Relaxed structures from a DFT study of the ligand transfer F* + Zn(C2H5)2 → C2H5* + ZnF(C2H5), which hands C2H5 to a top Al atom (originally bonded to 6 F) on α-AlF3(01-12) at its sixfold site

They can include metastable forms and reference structures, such as a clean host or a free molecule. Learned potentials proposed many of the starting structures, and made any amorphous part.

A slab (Al48C4F144H10Zn), relaxed in r2SCAN+rVV10 with the first 56 atoms held:
207
Lattice="13.872 0 0 0.5614 13.8607 0 0 0 27.5" pbc="T T F"
F 6.68 0.451 6
F 13.616 0.451 6.001
F 3.353 3.916 6
F 10.285 3.914 6.001
F 6.958 7.379 6.001
F 13.898 7.383 6
F 3.633 10.847 6
F 10.57 10.849 6
F 1.965 0.369 7.363
F 8.901 0.369 7.363
F 3.991 1.794 7.396
F 10.927 1.794 7.397
F 5.574 3.834 7.363
F 12.509 3.834 7.362
F 0.663 5.26 7.395
F 7.6 5.259 7.396
F 2.246 7.3 7.363
F 9.181 7.299 7.362
F 4.272 8.725 7.396
F 11.207 8.725 7.395
F 5.854 10.765 7.363
F 12.791 10.765 7.363
F 0.944 12.19 7.396
F 7.88 12.19 7.396
Al 0.153 0.141 7.579
Al 7.089 0.141 7.579
Al 3.762 3.606 7.579
Al 10.697 3.606 7.58
Al 0.434 7.072 7.579
Al 7.37 7.071 7.579
Al 4.042 10.536 7.579
Al 10.978 10.537 7.579
Al 3.605 0.18 7.966
Al 10.541 0.18 7.967
Al 0.277 3.646 7.966
Al 7.214 3.645 7.967
Al 3.886 7.111 7.966
Al 10.822 7.111 7.965
Al 0.559 10.576 7.966
Al 7.494 10.576 7.966
F 6.93 1.913 8.076
F 13.866 1.913 8.076
F 2.002 3.298 8.083
F 8.938 3.297 8.086
F 3.603 5.378 8.076
F 10.539 5.378 8.075
F 5.611 6.763 8.085
F 12.546 6.763 8.082
F 7.211 8.843 8.075
F 14.147 8.843 8.077
F 2.283 10.227 8.084
F 9.219 10.228 8.083
F 3.883 12.308 8.076
F 10.819 12.308 8.077
F 5.891 13.693 8.084
F 12.827 13.693 8.084
F 4.141 3.338 9.422
F 11.075 3.34 9.419
F 0.814 6.799 9.418
F 7.747 6.806 9.423
F 4.424 10.268 9.42
F 11.343 10.285 9.449
F 1.085 13.743 9.441
F 8.028 13.737 9.423
F 3.297 0.604 9.616
F 10.236 0.593 9.618
F 6.895 4.072 9.614
F 13.831 4.062 9.613
F 3.572 7.536 9.615
F 10.507 7.529 9.614
F 7.196 11.002 9.617
F 14.119 11 9.612
F 5.457 0.603 10.881
F 12.399 0.597 10.908
F 0.664 2.01 10.914
F 7.6 2.02 10.881
F 2.128 4.062 10.863
F 9.059 4.07 10.873
F 4.274 5.481 10.881
F 11.211 5.478 10.879
F 5.737 7.53 10.878
F 12.673 7.524 10.875
F 0.96 8.938 10.867
F 7.887 8.948 10.883
F 2.416 10.99 10.873
F 9.354 10.998 10.931
F 4.566 12.411 10.881
F 11.494 12.408 10.935
Al 7.208 0.279 11.14
Al 3.877 3.741 11.137
Al 10.812 3.743 11.134
Al 0.553 7.205 11.132
Al 7.49 7.209 11.14
Al 4.166 10.672 11.135
Al 0.277 0.266 11.179
Al 11.106 10.664 11.197
Al 0.413 3.744 11.343
Al 7.347 3.749 11.348
Al 4.024 7.21 11.348
Al 10.959 7.205 11.35
Al 0.702 10.666 11.339
Al 3.746 0.279 11.353
Al 10.679 0.284 11.352
Al 7.635 10.679 11.355
F 3.492 2.043 11.616
F 10.418 2.052 11.597
F 5.593 3.423 11.611
F 12.529 3.424 11.611
F 7.096 5.511 11.614
F 14.036 5.51 11.603
F 2.27 6.884 11.611
F 9.204 6.879 11.612
F 3.775 8.974 11.615
F 10.708 8.955 11.62
F 5.879 10.349 11.605
F 12.834 10.324 11.608
F 7.376 12.444 11.615
F 14.324 12.419 11.62
F 2.564 13.802 11.611
F 9.483 13.824 11.612
F 6.904 0.748 12.878
F 13.885 0.678 12.929
F 3.566 4.206 12.875
F 10.494 4.196 12.873
F 7.182 7.675 12.877
F 14.117 7.672 12.869
F 3.861 11.14 12.874
F 10.856 11.06 12.948
F 4.136 0.011 13.076
F 11.052 0.08 13.068
F 0.823 3.508 13.052
F 7.731 3.476 13.069
F 4.415 6.935 13.068
F 11.344 6.912 13.069
F 1.104 10.372 13.057
F 7.99 10.405 13.074
F 4.265 2.148 14.429
F 5.715 4.112 14.418
F 12.653 4.142 14.368
F 0.959 5.613 14.417
F 7.869 5.613 14.406
F 2.401 7.577 14.405
F 9.331 7.566 14.436
F 11.509 9.036 14.41
F 4.567 9.074 14.4
F 6.009 11.047 14.44
F 12.977 11.038 14.449
F 1.245 12.503 14.413
F 8.167 12.553 14.417
Al 7.306 0.426 14.527
F 2.135 0.643 14.452
F 9.043 0.693 14.461
F 11.211 2.162 14.494
Al 3.972 3.884 14.525
Al 10.914 3.894 14.521
Al 0.659 7.343 14.514
Al 7.588 7.35 14.526
Al 4.273 10.81 14.519
Al 0.394 0.391 14.633
Al 11.222 10.776 14.672
Al 3.887 0.397 14.921
Al 10.809 0.401 14.898
Al 0.541 3.873 14.877
Al 7.479 3.87 14.908
Al 4.165 7.331 14.903
Al 11.106 7.32 14.904
Al 0.859 10.77 14.868
Al 7.774 10.795 14.909
F 0.201 2.101 15.021
F 11.011 12.495 15.002
F 12.593 0.042 15.06
F 5.684 0.082 15.096
F 7.151 2.074 15.131
F 2.345 3.558 15.1
F 9.28 3.563 15.089
F 3.843 5.532 15.129
F 10.781 5.526 15.14
F 5.959 7.013 15.098
F 12.911 7.001 15.093
F 0.527 8.983 15.132
F 7.439 8.99 15.136
F 9.536 10.438 15.056
F 2.651 10.456 15.085
F 4.126 12.452 15.136
F 10.592 0.704 16.528
F 3.639 0.803 16.517
F 0.226 4.25 16.469
F 7.198 4.291 16.492
F 10.833 7.709 16.499
F 3.867 7.76 16.483
H 11.832 10.336 16.501
F 0.64 11.152 16.498
F 7.515 11.216 16.5
H 1.412 13.661 16.56
H 13.668 1.203 17.066
H 10.58 11.538 17.06
C 0.497 0.444 17.409
C 11.471 10.981 17.352
H 1.408 0.95 17.734
Zn 12.925 12.208 17.803
H 10.265 9.354 18.198
C 11.096 10.004 18.472
C 14.28 13.417 18.468
H 11.934 9.364 18.75
H 1.171 12.796 18.945
H 13.315 0.21 19.245
H 10.803 10.573 19.356

A slab (Al48C4F144H10Zn), relaxed in r2SCAN+rVV10 with the first 56 atoms held:
207
Lattice="13.872 0 0 0.5614 13.8607 0 0 0 27.5" pbc="T T F"
F 6.68 0.451 6
F 13.616 0.451 6.001
F 3.353 3.916 6
F 10.285 3.914 6.001
F 6.958 7.379 6.001
F 13.898 7.383 6
F 3.633 10.847 6
F 10.57 10.849 6
F 1.965 0.369 7.363
F 8.901 0.369 7.363
F 3.991 1.794 7.396
F 10.927 1.794 7.397
F 5.574 3.834 7.363
F 12.509 3.834 7.362
F 0.663 5.26 7.395
F 7.6 5.259 7.396
F 2.246 7.3 7.363
F 9.181 7.299 7.362
F 4.272 8.725 7.396
F 11.207 8.725 7.395
F 5.854 10.765 7.363
F 12.791 10.765 7.363
F 0.944 12.19 7.396
F 7.88 12.19 7.396
Al 0.153 0.141 7.579
Al 7.089 0.141 7.579
Al 3.762 3.606 7.579
Al 10.697 3.606 7.58
Al 0.434 7.072 7.579
Al 7.37 7.071 7.579
Al 4.042 10.536 7.579
Al 10.978 10.537 7.579
Al 3.605 0.18 7.966
Al 10.541 0.18 7.967
Al 0.277 3.646 7.966
Al 7.214 3.645 7.967
Al 3.886 7.111 7.966
Al 10.822 7.111 7.965
Al 0.559 10.576 7.966
Al 7.494 10.576 7.966
F 6.93 1.913 8.076
F 13.866 1.913 8.076
F 2.002 3.298 8.083
F 8.938 3.297 8.086
F 3.603 5.378 8.076
F 10.539 5.378 8.075
F 5.611 6.763 8.085
F 12.546 6.763 8.082
F 7.211 8.843 8.075
F 14.147 8.843 8.077
F 2.283 10.227 8.084
F 9.219 10.228 8.083
F 3.883 12.308 8.076
F 10.819 12.308 8.077
F 5.891 13.693 8.084
F 12.827 13.693 8.084
F 4.139 3.341 9.423
F 11.066 3.349 9.443
F 0.813 6.803 9.422
F 7.747 6.805 9.421
F 4.42 10.269 9.422
F 11.357 10.264 9.418
F 1.098 13.732 9.418
F 8.018 13.748 9.446
F 3.304 0.609 9.615
F 10.224 0.606 9.611
F 6.914 4.059 9.62
F 13.843 4.069 9.616
F 3.569 7.537 9.613
F 10.505 7.526 9.614
F 7.18 10.996 9.615
F 14.116 10.999 9.615
F 5.466 0.604 10.917
F 12.397 0.592 10.861
F 0.679 2.015 10.878
F 7.607 2.014 10.928
F 2.131 4.067 10.883
F 9.071 4.062 10.922
F 4.273 5.485 10.878
F 11.209 5.475 10.916
F 5.733 7.534 10.874
F 12.673 7.526 10.864
F 0.945 8.945 10.883
F 7.881 8.944 10.881
F 2.408 10.994 10.876
F 9.344 10.991 10.877
F 4.558 12.412 10.877
F 11.5 12.403 10.864
Al 0.276 0.277 11.131
Al 3.882 3.744 11.139
Al 0.549 7.205 11.137
Al 7.485 7.208 11.137
Al 4.161 10.674 11.138
Al 11.096 10.67 11.132
Al 7.216 0.272 11.189
Al 10.823 3.732 11.182
Al 3.747 0.282 11.35
Al 10.684 0.271 11.334
Al 4.02 7.213 11.348
Al 10.958 7.21 11.344
Al 0.696 10.675 11.349
Al 0.42 3.743 11.354
Al 7.351 3.748 11.359
Al 7.63 10.672 11.353
F 3.489 2.047 11.615
F 10.436 2.023 11.62
F 5.595 3.426 11.611
F 12.549 3.404 11.61
F 7.093 5.515 11.605
F 14.037 5.507 11.616
F 2.267 6.888 11.61
F 9.202 6.89 11.612
F 3.769 8.976 11.613
F 10.707 8.976 11.602
F 5.875 10.348 11.612
F 12.814 10.35 11.611
F 7.38 12.426 11.622
F 14.32 12.438 11.613
F 2.552 13.814 11.602
F 9.503 13.794 11.61
F 6.956 0.692 12.942
F 13.829 0.744 12.863
F 10.565 4.144 12.932
F 3.584 4.217 12.877
F 7.167 7.663 12.876
F 14.111 7.666 12.876
F 3.852 11.141 12.874
F 10.789 11.137 12.87
F 11.65 13.833 13.049
F 4.129 0.001 13.062
F 0.809 3.477 13.077
F 7.709 3.522 13.081
F 4.405 6.942 13.068
F 11.368 6.978 13.053
F 1.087 10.4 13.068
F 8.014 10.38 13.072
F 2.121 0.649 14.355
F 9.09 0.641 14.439
F 11.231 2.106 14.401
F 4.283 2.157 14.399
F 0.938 5.61 14.441
F 2.387 7.575 14.414
F 9.324 7.606 14.372
F 4.538 9.079 14.405
F 11.496 9.081 14.423
F 6.001 11.03 14.437
F 12.944 11.04 14.405
F 1.244 12.535 14.403
F 8.164 12.509 14.392
Al 0.39 0.411 14.503
Al 3.983 3.89 14.526
F 5.72 4.145 14.485
F 12.685 4.103 14.463
F 7.879 5.624 14.488
Al 0.645 7.347 14.526
Al 7.586 7.36 14.525
Al 4.257 10.817 14.524
Al 11.201 10.811 14.515
Al 7.333 0.39 14.648
Al 10.943 3.854 14.637
Al 3.875 0.406 14.887
Al 10.847 0.375 14.855
Al 0.566 3.854 14.926
Al 7.486 3.861 14.917
Al 4.151 7.336 14.906
Al 11.085 7.338 14.88
Al 0.836 10.795 14.905
Al 7.773 10.794 14.911
F 10.749 5.566 15.018
F 5.646 0.073 15.078
F 12.639 0.059 15.069
F 0.252 2.046 15.135
F 7.138 2.087 15.08
F 2.363 3.544 15.093
F 9.267 3.503 15.054
F 3.828 5.539 15.127
F 5.952 7.032 15.092
F 12.889 7.025 15.101
F 0.517 8.996 15.129
F 7.456 8.995 15.145
F 2.632 10.481 15.101
F 9.578 10.479 15.097
F 4.115 12.462 15.126
F 11.073 12.452 15.129
F 3.513 0.84 16.454
F 10.646 0.76 16.486
H 11.391 3.269 16.549
F 0.327 4.244 16.527
F 7.283 4.196 16.542
F 10.77 7.712 16.473
F 3.866 7.756 16.49
F 0.535 11.221 16.484
F 7.494 11.201 16.502
H 8.344 13.819 16.457
H 10.307 4.655 17.042
C 11.025 3.917 17.39
C 7.75 0.364 17.51
H 5.898 1.529 17.465
H 11.926 4.445 17.71
Zn 9.096 1.737 17.826
H 6.208 13.672 17.788
C 6.323 0.652 17.954
H 8.672 13.313 18.004
C 10.392 3.028 18.457
H 6.323 0.862 19.025
H 11.172 2.443 18.955
H 9.958 3.681 19.218

A slab (Al48C4F144H10Zn), relaxed in r2SCAN+rVV10 with the first 56 atoms held:
207
Lattice="13.872 0 0 0.5614 13.8607 0 0 0 27.5" pbc="T T F"
F 6.68 0.451 6
F 13.616 0.451 6.001
F 3.353 3.916 6
F 10.285 3.914 6.001
F 6.958 7.379 6.001
F 13.898 7.383 6
F 3.633 10.847 6
F 10.57 10.849 6
F 1.965 0.369 7.363
F 8.901 0.369 7.363
F 3.991 1.794 7.396
F 10.927 1.794 7.397
F 5.574 3.834 7.363
F 12.509 3.834 7.362
F 0.663 5.26 7.395
F 7.6 5.259 7.396
F 2.246 7.3 7.363
F 9.181 7.299 7.362
F 4.272 8.725 7.396
F 11.207 8.725 7.395
F 5.854 10.765 7.363
F 12.791 10.765 7.363
F 0.944 12.19 7.396
F 7.88 12.19 7.396
Al 0.153 0.141 7.579
Al 7.089 0.141 7.579
Al 3.762 3.606 7.579
Al 10.697 3.606 7.58
Al 0.434 7.072 7.579
Al 7.37 7.071 7.579
Al 4.042 10.536 7.579
Al 10.978 10.537 7.579
Al 3.605 0.18 7.966
Al 10.541 0.18 7.967
Al 0.277 3.646 7.966
Al 7.214 3.645 7.967
Al 3.886 7.111 7.966
Al 10.822 7.111 7.965
Al 0.559 10.576 7.966
Al 7.494 10.576 7.966
F 6.93 1.913 8.076
F 13.866 1.913 8.076
F 2.002 3.298 8.083
F 8.938 3.297 8.086
F 3.603 5.378 8.076
F 10.539 5.378 8.075
F 5.611 6.763 8.085
F 12.546 6.763 8.082
F 7.211 8.843 8.075
F 14.147 8.843 8.077
F 2.283 10.227 8.084
F 9.219 10.228 8.083
F 3.883 12.308 8.076
F 10.819 12.308 8.077
F 5.891 13.693 8.084
F 12.827 13.693 8.084
F 4.139 3.337 9.423
F 11.076 3.337 9.419
F 0.803 6.81 9.44
F 7.75 6.804 9.419
F 4.426 10.266 9.416
F 1.096 13.732 9.418
F 8.027 13.738 9.424
F 11.339 10.29 9.46
F 3.287 0.609 9.613
F 10.224 0.592 9.616
F 6.897 4.07 9.615
F 13.838 4.065 9.616
F 3.574 7.537 9.613
F 10.517 7.536 9.613
F 7.199 11.005 9.617
F 14.117 10.994 9.613
F 5.452 0.602 10.871
F 12.392 0.597 10.864
F 0.667 2.011 10.884
F 7.599 2.021 10.882
F 2.129 4.057 10.879
F 9.061 4.067 10.878
F 4.283 5.478 10.876
F 11.213 5.477 10.865
F 5.741 7.532 10.869
F 12.681 7.523 10.915
F 0.96 8.936 10.907
F 7.886 8.95 10.88
F 2.413 10.991 10.859
F 9.354 11.002 10.943
F 4.555 12.414 10.871
F 11.491 12.408 10.937
Al 0.269 0.272 11.131
Al 7.204 0.28 11.139
Al 3.881 3.742 11.138
Al 10.816 3.743 11.133
Al 7.491 7.21 11.134
Al 4.163 10.672 11.128
Al 0.561 7.199 11.177
Al 11.105 10.667 11.22
Al 3.741 0.281 11.345
Al 10.676 0.282 11.35
Al 4.03 7.209 11.343
Al 10.96 7.205 11.344
Al 0.7 10.67 11.339
Al 0.415 3.739 11.352
Al 7.348 3.749 11.35
Al 7.635 10.681 11.354
F 3.492 2.043 11.616
F 10.424 2.049 11.599
F 5.595 3.422 11.615
F 12.533 3.416 11.611
F 7.096 5.512 11.611
F 14.042 5.494 11.624
F 2.286 6.868 11.609
F 9.203 6.878 11.6
F 3.778 8.973 11.612
F 10.706 8.955 11.626
F 12.836 10.334 11.619
F 5.877 10.354 11.599
F 7.372 12.446 11.615
F 14.323 12.435 11.607
F 2.549 13.815 11.609
F 9.48 13.827 11.617
F 13.828 0.727 12.87
F 6.882 0.752 12.873
F 3.571 4.21 12.878
F 10.509 4.206 12.87
F 14.164 7.62 12.928
F 7.185 7.673 12.872
F 3.854 11.145 12.86
F 10.865 11.076 12.974
F 4.13 0.006 13.065
F 11.082 0.062 13.061
F 0.808 3.461 13.074
F 7.728 3.477 13.073
F 4.44 6.931 13.058
F 11.319 6.886 13.057
F 1.122 10.426 13.054
F 7.991 10.407 13.071
F 11.485 9.031 14.346
F 2.111 0.642 14.401
F 9.038 0.699 14.393
F 4.262 2.146 14.407
F 11.221 2.158 14.424
F 5.718 4.107 14.444
F 12.666 4.117 14.412
F 7.87 5.611 14.405
F 2.428 7.591 14.369
F 4.585 9.079 14.385
F 6.008 11.062 14.402
F 12.989 11.063 14.438
F 8.155 12.562 14.429
Al 0.367 0.417 14.516
Al 7.303 0.433 14.519
Al 3.976 3.885 14.527
Al 10.92 3.888 14.517
F 0.972 5.579 14.454
Al 7.583 7.349 14.522
F 9.326 7.565 14.452
Al 4.279 10.813 14.501
F 1.241 12.542 14.454
Al 0.69 7.317 14.621
Al 11.234 10.788 14.725
Al 3.875 0.399 14.901
Al 10.8 0.417 14.886
Al 0.553 3.849 14.913
Al 7.491 3.868 14.914
Al 4.172 7.338 14.884
Al 11.103 7.318 14.867
Al 0.867 10.791 14.861
Al 7.764 10.801 14.901
F 10.994 12.524 15.035
F 5.673 0.1 15.095
F 12.615 0.078 15.096
F 0.236 2.053 15.122
F 7.162 2.074 15.141
F 2.357 3.544 15.116
F 9.291 3.552 15.084
F 3.839 5.538 15.126
F 10.779 5.522 15.135
F 5.961 7.007 15.098
F 12.886 6.995 15.05
F 0.496 9.019 15.08
F 7.431 8.992 15.125
F 2.659 10.457 15.065
F 9.521 10.464 15.065
F 4.123 12.456 15.118
H 11.47 9.733 16.367
F 3.571 0.809 16.484
F 10.526 0.813 16.482
F 0.237 4.202 16.509
F 7.228 4.293 16.501
H 1.486 7.386 16.496
F 10.873 7.712 16.481
F 3.883 7.778 16.467
F 0.689 11.124 16.51
F 7.45 11.207 16.487
H 12.234 11.425 16.662
C 11.733 10.544 17.067
H 13.908 6.51 17.179
C 0.952 7.051 17.413
H 9.778 11.473 17.477
H 1.655 6.318 17.816
Zn 13.269 9.522 17.753
C 10.55 10.88 17.97
C 0.735 8.253 18.334
H 10.075 9.967 18.33
H 1.684 8.773 18.489
H 10.887 11.446 18.839
H 0.432 7.868 19.312

A slab (Al48C2F143H5), relaxed in r2SCAN+rVV10 with the first 56 atoms held:
198
Lattice="13.872 0 0 0.5614 13.8607 0 0 0 27.5" pbc="T T F"
F 6.68 0.451 6
F 13.616 0.451 6.001
F 3.353 3.916 6
F 10.285 3.914 6.001
F 6.958 7.379 6.001
F 13.898 7.383 6
F 3.633 10.847 6
F 10.57 10.849 6
F 1.965 0.369 7.363
F 8.901 0.369 7.363
F 3.991 1.794 7.396
F 10.927 1.794 7.397
F 5.574 3.834 7.363
F 12.509 3.834 7.362
F 0.663 5.26 7.395
F 7.6 5.259 7.396
F 2.246 7.3 7.363
F 9.181 7.299 7.362
F 4.272 8.725 7.396
F 11.207 8.725 7.395
F 5.854 10.765 7.363
F 12.791 10.765 7.363
F 0.944 12.19 7.396
F 7.88 12.19 7.396
Al 0.153 0.141 7.579
Al 7.089 0.141 7.579
Al 3.762 3.606 7.579
Al 10.697 3.606 7.58
Al 0.434 7.072 7.579
Al 7.37 7.071 7.579
Al 4.042 10.536 7.579
Al 10.978 10.537 7.579
Al 3.605 0.18 7.966
Al 10.541 0.18 7.967
Al 0.277 3.646 7.966
Al 7.214 3.645 7.967
Al 3.886 7.111 7.966
Al 10.822 7.111 7.965
Al 0.559 10.576 7.966
Al 7.494 10.576 7.966
F 6.93 1.913 8.076
F 13.866 1.913 8.076
F 2.002 3.298 8.083
F 8.938 3.297 8.086
F 3.603 5.378 8.076
F 10.539 5.378 8.075
F 5.611 6.763 8.085
F 12.546 6.763 8.082
F 7.211 8.843 8.075
F 14.147 8.843 8.077
F 2.283 10.227 8.084
F 9.219 10.228 8.083
F 3.883 12.308 8.076
F 10.819 12.308 8.077
F 5.891 13.693 8.084
F 12.827 13.693 8.084
F 4.14 3.339 9.424
F 11.077 3.339 9.422
F 0.812 6.803 9.423
F 7.749 6.804 9.424
F 4.422 10.269 9.424
F 11.358 10.27 9.423
F 1.092 13.734 9.423
F 8.028 13.734 9.423
F 3.295 0.603 9.616
F 10.238 0.594 9.624
F 6.899 4.07 9.615
F 13.838 4.07 9.615
F 3.575 7.533 9.616
F 10.511 7.532 9.615
F 7.182 10.998 9.615
F 14.12 10.998 9.616
F 5.458 0.597 10.879
F 12.394 0.595 10.891
F 0.67 2.015 10.878
F 7.603 2.016 10.881
F 2.131 4.062 10.876
F 9.065 4.064 10.876
F 4.277 5.479 10.884
F 11.213 5.479 10.88
F 5.739 7.527 10.88
F 12.676 7.525 10.881
F 0.951 8.942 10.88
F 7.885 8.945 10.881
F 2.414 10.99 10.878
F 9.347 10.991 10.878
F 4.559 12.41 10.884
F 11.496 12.41 10.897
Al 0.274 0.274 11.14
Al 7.211 0.276 11.14
Al 3.882 3.74 11.14
Al 10.818 3.74 11.137
Al 0.555 7.204 11.14
Al 7.491 7.206 11.141
Al 4.164 10.67 11.141
Al 11.101 10.671 11.14
Al 0.418 3.742 11.349
Al 7.352 3.745 11.349
Al 3.746 0.278 11.352
Al 10.683 0.278 11.38
Al 4.026 7.208 11.352
Al 10.962 7.207 11.352
Al 0.7 10.672 11.351
Al 7.635 10.674 11.35
F 3.495 2.042 11.615
F 10.428 2.046 11.615
F 5.598 3.42 11.612
F 12.536 3.42 11.61
F 7.103 5.508 11.614
F 14.041 5.506 11.615
F 2.273 6.884 11.612
F 9.208 6.884 11.612
F 3.777 8.971 11.616
F 10.713 8.97 11.613
F 5.881 10.349 11.611
F 12.819 10.346 11.61
F 7.383 12.437 11.614
F 14.324 12.434 11.616
F 2.554 13.814 11.61
F 9.485 13.816 11.616
F 6.902 0.742 12.877
F 13.85 0.741 12.873
F 3.574 4.202 12.879
F 10.51 4.209 12.873
F 7.186 7.672 12.879
F 14.121 7.667 12.879
F 3.861 11.134 12.879
F 10.791 11.126 12.875
F 4.135 0.008 13.073
F 11.052 0.026 13.099
F 0.817 3.474 13.066
F 7.737 3.473 13.068
F 4.418 6.934 13.071
F 11.348 6.93 13.072
F 1.099 10.39 13.066
F 8.019 10.396 13.069
F 2.125 0.63 14.427
F 4.264 2.141 14.42
F 5.724 4.097 14.426
F 12.672 4.116 14.389
F 0.947 5.606 14.427
F 7.866 5.607 14.412
F 2.403 7.561 14.411
F 9.337 7.553 14.43
F 4.548 9.069 14.411
F 11.49 9.06 14.405
F 6.011 11.02 14.436
F 12.955 11.009 14.4
F 1.24 12.528 14.392
F 8.149 12.532 14.396
Al 0.383 0.404 14.519
Al 7.309 0.41 14.524
F 9.045 0.626 14.464
F 11.222 2.157 14.457
Al 3.98 3.877 14.529
Al 10.929 3.886 14.518
Al 0.661 7.344 14.527
Al 7.592 7.345 14.529
Al 4.267 10.806 14.529
Al 11.21 10.796 14.518
Al 3.885 0.393 14.918
Al 0.552 3.857 14.906
Al 7.489 3.86 14.908
Al 4.164 7.325 14.912
Al 11.105 7.323 14.916
Al 0.842 10.791 14.905
Al 7.781 10.789 14.912
Al 10.817 0.402 15.027
F 5.685 0.086 15.101
F 12.643 0.063 15.092
F 0.249 2.056 15.115
F 7.176 2.061 15.125
F 2.353 3.556 15.104
F 9.292 3.566 15.081
F 3.856 5.525 15.131
F 10.802 5.524 15.141
F 5.964 7.022 15.101
F 12.906 7.018 15.097
F 0.539 8.988 15.136
F 7.468 8.989 15.136
F 2.641 10.481 15.103
F 9.577 10.467 15.083
F 11.089 12.421 15.143
F 4.141 12.453 15.131
F 3.599 0.806 16.502
F 0.235 4.254 16.49
F 7.216 4.269 16.496
F 3.867 7.744 16.492
F 10.822 7.751 16.496
F 0.543 11.226 16.482
F 7.514 11.222 16.494
C 10.498 0.841 16.905
H 9.893 1.756 16.977
H 9.86 0.063 17.347
H 12.403 1.805 17.418
H 12.347 0.088 17.798
C 11.751 1.004 17.78
H 11.504 1.245 18.816
